Compound & Space group & Case & Method & Theoretical band gap [eV] \\
\hline
NS₂ & P4₂nm, tetragonal & at 4 GPa & PBEsol+D3 & 1.07 \\